According to r²SCAN, a (103)-oriented LaNiRuB<sub>2</sub> surface [I-4m2, No. 119] (Ru termination above LaB<sub>2</sub>) has a work function of 3.8 eV.
At the r²SCAN level, a (110)-oriented Mo<sub>3</sub>Ir surface [Pm-3n, No. 223] (Mo termination above Mo and Ir) shows a work function of 4.3 eV.
At the r²SCAN level, the (100) surface of Sr2W2N5 [C2/m] (ending in N over W) shows a work function of 3.0 eV.
At the r²SCAN level, a (01-12)-oriented Zr<sub>2</sub>NiAl<sub>3</sub> surface [R-3m, No. 166] (Zr termination above 2 Al) shows a work function of 3.2 eV.
According to r²SCAN, the (112) surface of Ba2Mn3As2O2 [I4/mmm] (ending in 3 Mn over Ba) has a work function of 3.5 eV.
At the r²SCAN level, the (101) surface of ZrRh4Zn2Ga [P4/mmm] (ending in Rh over 2 Zn) shows a work function of 4.7 eV.
At the r²SCAN level, a (110)-oriented L12 Mn<sub>3</sub>Ir surface (MnIr termination above 2 Mn) shows a work function of 4.2 eV.
According to r²SCAN, a (011)-oriented TaCrMn surface [Imma, No. 74] (Cr<sub>2</sub>Mn termination above Ta) has a work function of 4.3 eV.
At the r²SCAN level, a (100)-oriented L12 VPt<sub>3</sub> surface (2 Pt termination above VPt) shows a work function of 5.1 eV.
At the r²SCAN level, a (11-20)-oriented Mg<sub>2</sub>In surface [P-62m, No. 189] (Mg termination above 2 Mg) shows a work function of 3.7 eV.
In the lab, Al (Fm-3m) shows a work function of 4.2 eV (average value). At the r²SCAN level, a (10-11)-oriented hcp Al surface (Al termination above Al) shows a work function of 4.2 eV.
According to r²SCAN, the (001) surface of Sc7GeS5 [Cmcm] (ending in half a plane of S over Sc, S and Sc) has a work function of 3.4 eV.
At the r²SCAN level, a (110)-oriented Gd<sub>3</sub>Sn<sub>7</sub> surface [Cmmm, No. 65] (Sn termination above Sn and Gd) shows a work function of 4.0 eV.
According to r²SCAN, a (111)-oriented LiMgPdSn-type CrFeCoGa surface (Ga termination above Co) has a work function of 4.5 eV.
According to r²SCAN, a (110)-oriented EuC<sub>2</sub> surface [I4/mmm, No. 139] (EuC<sub>2</sub> termination above EuC<sub>2</sub>) has a work function of 2.9 eV.
According to r²SCAN, the (110) surface of Rh5Ge3 [Pbam] (ending in Ge over Rh) has a work function of 4.6 eV.